Simulation summary

r²SCAN+rVV10 gives CaWMo2S4 in P-1 a cell volume per atom of 19 Å³ per atom. r²SCAN+U ΔSCF, scaled to measurement gives calcium ferrite-type SrSc2O4 an estimated energy of the first Ce³⁺ 4f–5d absorption band of 2.73 eV.